First-principles data

PBEsol on HSE06 geometries gives the N(O)–V(O) center in A-type lanthanum(III) oxide (charge 0, spin 1/2, on the O site with 6 La at a mean 2.73 Å and the O site with 4 La at a mean 2.39 Å, about Cs symmetry, nucleus: La with 1 N at 2.33 Å and 5 O at 2.33 to 2.84 Å, 4.09 Å from the atom with the most spin, mean of 2 alike) a spin density integrated over the atom's Voronoi cell of 0.116 electrons. hybrid DFT (HSE06) gives Sn on Si's site next to interstitial Co in diamond cubic Si (Fd-3m) (charge +1, spin 1, about C2v symmetry, nucleus: Si with 3 Si at 2.34 to 2.37 Å, 1 Co at 2.49 Å and 1 Sn at 2.57 Å, 2.49 Å from the atom with the most spin, mean of 2 alike) a spin density integrated over the atom's Voronoi cell of 0.033 electrons, an integrated s spin density inside the atomic PAW sphere of 0.002 electrons, a p-orbital spin population in the atom's PAW sphere of 0.019 electrons and a d-orbital spin population in the atom's PAW sphere of -0.003 electrons. PBEsol on HSE06 geometries gives Ir(i) in beta-silicon nitride (charge -2, spin 1/2, about C3h symmetry, nucleus: Ir with 3 Si at 2.45 Å and 3 N at 2.57 Å, part of the defect and with the most spin) (remark: this charge is never the stable one) a spin density integrated over the atom's Voronoi cell of 0.355 electrons. PBEsol on HSE06 geometries gives Au(C) in cubic carbon (Fd-3m) (charge -1, spin 1, about C3v symmetry, nucleus: Au with 6 C at 1.89 to 2.54 Å, part of the defect and with the most spin) a spin density integrated over the atom's Voronoi cell of 0.455 electrons. PBEsol on HSE06 geometries gives Be on Si's site in 3C-SiC (F-43m) (3C polytype, charge -1, spin 1/2, about C3v symmetry, nucleus: Si with 4 C at 1.86 to 1.90 Å, 1.86 Å from the atom with the most spin, mean of 3 alike) a spin density integrated over the atom's Voronoi cell of 0.009 electrons. r2SCAN on HSE06 geometries gives Re(Si) in α-quartz silicon dioxide (P3221) (charge +1, spin 1, about C2 symmetry, nucleus: Si with 4 O at 1.60 to 1.66 Å, 3.21 Å from the atom with the most spin, mean of 2 alike) a spin density integrated over the atom's Voronoi cell of 0.009 electrons. r2SCAN on HSE06 geometries predicts that C on O's site next to W on Hf's site in HfZrO4 (Pc) (polar orthorhombic phase, Hf and Zr in alternate (001) planes, charge -1, spin 1/2, on the O site with 1 Hf and 2 Zr at a mean 2.11 Å, about C1 symmetry, nucleus: Zr with 6 O at 2.10 to 2.28 Å and 1 C at 2.15 Å, 3.53 Å from the atom with the most spin) has a spin density integrated over the atom's Voronoi cell of -0.006 electrons. r2SCAN on HSE06 geometries gives the F(O)–P(Si) center in zircon-type ZrSiO4 (charge +1, spin 1/2, about Cs symmetry, nucleus: P with 3 O at 1.54 Å, part of the defect and with the most spin) (remark: this charge is never the stable one) a spin density integrated over the atom's Voronoi cell of 0.494 electrons. DD-PBE0 on HSE06 geometries predicts that Zn(Y) in C-type yttrium(III) oxide (charge 0, spin 1/2, on the Y site with 6 O at a mean 2.28 Å, about C1 symmetry, nucleus: Y with 6 O at 2.25 to 2.29 Å, 2.26 Å from the atom with the most spin) (remark: a lower, rearranged state exists) has a spin density integrated over the atom's Voronoi cell of -0.012 electrons. PBEsol on HSE06 geometries gives the Sc(Ga)–N(i) center in wurtzite gallium(III) nitride (P63mc) (charge +2, spin 1/2, about Cs symmetry, nucleus: Ga with 4 N at 1.91 to 2.01 Å, 4.54 Å from the atom with the most spin, mean of 2 alike) a spin density integrated over the atom's Voronoi cell of 0.003 electrons. hybrid DFT (HSE06) predicts that Si on Hf's site next to Si on Hf's site in monoclinic HfO2 (P21/c) (charge -1, spin 1/2, about C1 symmetry, nucleus: Hf with 7 O at 2.04 to 2.23 Å, 3.46 Å from the atom with the most spin) (remark: this charge is never the stable one) has a spin density integrated over the atom's Voronoi cell of 0.008 electrons and a d-orbital spin population in the atom's PAW sphere of 0.008 electrons. r2SCAN on HSE06 geometries predicts that the Si(Al)–H(i) center in theta-aluminium oxide (C2/m) (charge +1, spin 1/2, on the Al site with 4 O at a mean 1.77 Å, about C1 symmetry, nucleus: Si with 4 O at 1.66 to 1.70 Å, part of the defect, 1.92 Å from the atom with the most spin) (remark: this charge is never the stable one) has a spin density integrated over the atom's Voronoi cell of 0.049 electrons. r2SCAN on HSE06 geometries gives the Al(Ti)–F(O) center in rutile titania (P42/mnm) (charge -1, spin 1/2, about C1 symmetry, nucleus: Ti with 6 O at 1.98 to 2.04 Å, with the most spin) a spin density integrated over the atom's Voronoi cell of 0.495 electrons. DD-PBE0 on HSE06 geometries predicts that Hf on Ga's site in zinc-blende GaAs (F-43m) (charge 0, spin 1/2, about D2 symmetry, nucleus: Ga with 4 As at 2.45 to 2.46 Å, 4.04 Å from the atom with the most spin, mean of 4 alike) has a spin density integrated over the atom's Voronoi cell of 0.011 electrons. PBEsol on HSE06 geometries gives Ti(Al) in wurtzite aluminum nitride (P63mc) (charge -1, spin 1, about C3v symmetry, nucleus: Ti with 4 N at 2.07 to 2.22 Å, part of the defect and with the most spin) a spin density integrated over the atom's Voronoi cell of 1.421 electrons. r2SCAN on HSE06 geometries gives Ir(Zr) in m-zirconium oxide (charge -2, spin 1/2, about C1 symmetry, nucleus: Ir with 4 O at 1.93 to 2.07 Å and 1 Zr at 2.83 Å, part of the defect and with the most spin) (remark: this charge is never the stable one) a spin density integrated over the atom's Voronoi cell of 0.804 electrons.